1. Al3BiSb2O6 (space group C2/m, no. 12): MACE-MPA-0 (machine-learned potential) V/N 13.4 Å³ per atom
2. Ag3SO4F (space group P-43m, no. 215), 16 GPa: GGA-PBEsol V/N 11.8 Å³ per atom
3. K4InI3Br2 (space group C2/m, no. 12), uniaxially strained by +1% along [010]: GGA-PBEsol V/N 39.7 Å³ per atom
4. Cs5AuO2Se (space group P4/mmm): SevenNet-l3i5 (machine-learned potential) V/N 39.2 Å³ per atom